r2SCAN molecular dynamics gives a recoiling Si atom in Si (Fd-3m) (bonded to 4 Si, 144-atom cell at 0 K, kicked about 3° off [100], 52° from pointing at a bonded neighbour, on a line that passes 1.9 Å from the Si atom 1.4 Å ahead, one trajectory after a recoil of 15.7 eV) (remark: from the last frame, without relaxing) a final number of silicon vacancies (V_Si) of 0.00, a residual misplaced atom count (interstitial, shifted or anti-site) of 2, a number of atoms that replaced another atom of the same element of 0.00 and a final PKA displacement of 1.8 angstrom. r2SCAN+rVV10 predicts that BuOH adsorbed on TiN(111), with a full layer of O in the places of the next N (coverage 1.08 per nm², intact) (remark: an idealized termination; a bond of the surface opens) has a Bader charge on the adsorbate (net, positive for electron loss) of 0.12 e and an adsorption-induced work function change of -2.23 eV. transition-state theory on optB88-vdW//r2SCAN+rVV10 (no better than guessing on published processes) predicts that the initial uptake of MoOCl4 after the inhibitor butylphosphonic acid (100 Pa; a full layer wherever it stays) on clean Mo(110) vs. amorphous SiO2 with 4.1 OH/nm² (precursor at 10 Pa) (remark: r2SCAN+rVV10 missed its lab check on sticking probabilities; first steps on ideal surfaces, not a film's selectivity; one patch of a glass that a learned potential made; the limits are for a further step that takes 1 s or no time; the slab has a lower form; this approach missed its lab check on selectivity; uptake on SiO2 is rough) has a lower bound on the orders of magnitude by which uptake is faster on Mo(110) than on SiO2 at 250 °C of -32.5 and an upper end of the range of log10(rate on Mo(110) / rate on SiO2) for uptake at 250 °C of 4.4. rev-vdW-DF2//r2SCAN+rVV10 gives the reaction AlMe2* → AlMe* + Me* (further dissociation; following AlMe3 → AlMe2* + Me*; the grafted Al is bonded to two O of the surface) on bare amorphous InGaZnO4 (1.16 nm² cell) (remark: not checked against measurements; one patch of a glass that a learned potential made) a forward reaction barrier, Ea,fwd of 0.31 eV and a reverse activation energy of 0.92 eV. rev-vdW-DF2 predicts that Ta/Al3Ta(110) adlayer system with atomic Ta on the Al termination (1.4 nm² cell) (remark: lies above a mixture of thinner and denser layers in rev-vdW-DF2) has an electron work function at a surface coverage of 2.9 nm⁻² of 4.22 eV, an average net Bader charge on each adsorbate at 2.9 nm^-2 of -0.54 e, an electron work function at a surface coverage of 4.3 nm⁻² of 4.15 eV, an average net Bader charge on each adsorbate at 4.3 nm^-2 of -0.52 e, an electron work function at a surface coverage of 7.2 nm⁻² of 4.20 eV and an average net Bader charge on each adsorbate at 7.2 nm^-2 of -0.34 e. ωB97M(2)//PBE0-D3(BJ) predicts that the gas-phase reaction SiF3CH3 → CH3F + SiF2 (remark: the same calculation in ωB97M-V missed its lab check on main-group barriers) has an enthalpy barrier at 298 K for one step of 510.3 kJ/mol. HSE06 predicts that zirconium monochloride (R-3m, No. 166) (r2SCAN structure) (remark: without dispersion, so weakly bound layers or chains may lie too far apart; the lattice has imaginary phonons at 295 K in one or more functionals) has a Fermi velocity averaged over the Fermi surface of 2.23 ×10⁵ m/s. r2SCAN on HSE06 geometries predicts that the point defect Ga_As in zincblende gallium(III) arsenide (F-43m, No. 216) (charge -1, spin 1/2, about C3v symmetry, nucleus: As with 4 Ga at 2.45 to 2.46 Å, 4.1 Å from the atom with the most spin, mean of 3 alike) (remark: the isotropic part lacks core polarization; in a test radical the isotropic part was over 25% off the all-electron value) has an A_iso(⁷⁵As) of 43.1 MHz and a b(⁷⁵As) (anisotropic hf term, A∥ = a + 2b) of 16.6 MHz. r2SCAN+rVV10 predicts that Zn_4 cluster on the clean α-Al2O3(0001) surface (unreacted with the surface) (remark: this method missed its lab check; the flat form isn't level) has an energy of the heaped or upright form less the flat-lying form of -0.07 eV. r2SCAN predicts that the recoil ejection of F from the surface of (110) surface of tungsten, initially bare, with 10.6 fluorine atoms added per square nanometer (kick along the outward normal to the F atom, which has 2 F-W bonds to the surface and is outermost, 0.85 nm² cell at 0 K) (remark: this method missed its lab check on differences between elements' cohesive energies) has an unrelaxed removal energy of neutral F (all atoms fixed) of 5.30 eV. r2SCAN+rVV10 predicts that one Xe atom in amorphous SiOCN with 11% H (modelled as Si40O40N18C10H14) (at one cell's bottleneck, in a ring of 11 Si, 2 C, 2 N and 7 O atoms, centred 2.32 Å from the nearest atom of the undisturbed glass, closest contact Xe to H 2.56 Å, at the transition state) (remark: the glass is a bond-switching model) has a Bader charge on Xe of 0.06 e, a max. atomic displ. (host atoms) of 0.94 angstrom and a distortion energy of the glass matrix of 0.38 eV. r2SCAN+rVV10 predicts that the etch step (*O)2SiF2 + MeOH(g) → (*O)SiF2(OCH3) + *OH (MeOH breaking the Si-O back bond) on α-quartz SiO2(0001) slab at a geminal hydroxyl coverage of 9.7 OH/nm² (1.44 nm² cell) (remark: this method missed its lab check on barriers; a higher saddle may lie on the way) has an Ea (from the adsorbed state) of 1.27 eV, a barrier height relative to the separated reactants of 0.43 eV and a reverse activation energy of 0.75 eV.